Crystal & Symmetry & Case & Method & Remark & Result \\
\hline
RbFe2AuBr8 & P-1 & - & r2SCAN+U+rVV10 & - & energy separation to the next valence band of the same spin 0.08 eV \\
CaRhPtAl₅ & Imm2 & - & DFT (r2SCAN) & - & principal component of the electric field gradient at the platinum site 10.2 ×10²¹ V/m²; asymmetry parameter η of the Pt EFG tensor 0.69 \\
MgTi2O2(PO4)2 & P21/c & interstitial O, in the growth that favours it most & r2SCAN with HSE06 band edges & - & formation energy E_f of the defect with charge +2 for a Fermi level at the top of the valence band -0.59 eV \\
Fe₂RhAu & I4/mmm & - & r2SCAN+SOC & - & magnetocrystalline anisotropy coefficient 1.38 MJ/m³; magnetocrystalline anisotropy (MCA) 0.24 meV per magnetic atom; magnetic anisotropy field HK 2.3 T; magnetic hardness parameter 0.88; upper bound on (BH)_max 440 kJ/m³ \\
single-layer Bi₂Te₃ contacted by Bi(0001) & - & - & r2SCAN+rVV10 with HSE06 band edges & this method failed a lab check: a barrier's change between two contacts, against spectra & Ec − EF at the interface -0.904 eV; EF − Ev at the interface 1.342 eV \\
CuAu-type CuInS₂ & - & - & DFT (r2SCAN) & - & polaron mass for holes 1.0 m0 \\
Ca₂MoO₄ & Pbca & - & DFT (r2SCAN) & - & critical temperature for antiferromagnetic order 61 K; magnetic transition temperature (MFA) 90 K; Weiss temperature θW -19 K; width of the magnon spectrum 32 meV; largest spin-wave velocity 12 km/s; smallest spin wave velocity 2.4 km/s \\
Fe2Pd8Au & C2/m & 197Au Mössbauer spectrum & DFT (r2SCAN) & - & quadrupole splitting (QS) at the Au site -0.42 mm/s; principal component of the electric field gradient at the gold site -3.77 ×10²¹ V/m²; asymmetry parameter η of the Au EFG tensor 0.56 \\
CaLa3Mn4O10 & Pc & - & DFT (r2SCAN) & - & Weiss temperature θW -179 K \\
Co5Ni3 & I-4m2 & - & r2SCAN+SOC & - & magnetocrystalline anisotropy coefficient -0.097 MJ/m³; magnetocrystalline anisotropy (MCA) -0.0065 meV per magnetic atom \\
CaGeTe₂ & Pm & - & hybrid DFT (HSE06) & - & computed band-gap energy (incl. SOC) 1.13 eV; computed SOC-corrected minimum direct gap 1.19 eV \\
ordered Ga₀.₅Al₀.₅N & P3m1 & Al interstitial & hybrid DFT (HSE06) & - & (3+/1+) level relative to the valence band maximum 2.52 eV; (3+/1+) level's depth below the conduction band minimum 1.69 eV \\
AgPd₂AuO₄ & P2/m & Mössbauer signal from 197Au nuclei & DFT (r2SCAN) & - & quadrupole splitting (QS) at the Au site -2.91 mm/s; principal component of the electric field gradient at the gold site -26.8 ×10²¹ V/m²; asymmetry parameter η of the Au EFG tensor 0.36 \\
F-43m SiGe(110) on a F-43m GaP(110) substrate & - & - & r2SCAN+rVV10 with dielectric-dependent hybrid r2SCAN band edges & not checked against measurements & CBO (SiGe − GaP) -0.40 eV \\
BaBOF₃ & P2₁/c & conduction-band electrons & r2SCAN+SOC & - & (PF/τ)_max (300 K) 5.5 ×10¹⁰ W/(m K² s) \\
MgIr2Zn3 & Cmmm & - & DFT (r2SCAN) & - & unsigned quadrupole coupling constant (QCC) of Ir 186 MHz; max. NQR freq. (Ir) 95.1 MHz \\